- bond scission in SiH₃CH₃* to give CH₃* and SiH₃* on the NiSi(111) slab terminated by Ni and Si and precovered with silicon at 2.6 atoms/nm², 1.16 nm² cell: harmonic transition-state theory on rev-vdW-DF2 (remark: this method missed its lab check on clean surfaces' barriers) log10(kf/s⁻¹) at 200 °C -4.3, log10(kf/s⁻¹) at 300 °C -1.9, log10(kf/s⁻¹) at 400 °C -0.1, log10 kb (s⁻¹ per site, unit coverages) at 300 °C -8.1, log₁₀ of the surface reaction probability per collision from the gas phase at 300 °C -13.9
- the reaction Ni(CO)4* → Ni(CO)3* + CO* on Al-terminated Ni2Al3(10-11): harmonic transition-state theory on RPBE//rev-vdW-DF2 log10(kf/s⁻¹) at 200 °C 9.9, log10(kf/s⁻¹) at 300 °C 10.3, log10(kf/s⁻¹) at 400 °C 10.6, log₁₀ of the surface reaction probability per collision from the gas phase at 300 °C -5.7